First-principles data

tetragonal NaLi₂TaSe₄ in P4̄2m by r2SCAN+rVV10 → magnetic moment 0.0 μB/atom
orthorhombic WCoP in Pnma by r²SCAN → magnetic moment 0.0 μB/atom
Th2N2IBr in P4mm by r2SCAN+rVV10 → magnetic moment 0.0 μB/atom
monoclinic InRh₃V₄O₁₆ in P2/m by r²SCAN → magnetic moment 0.0 μB/atom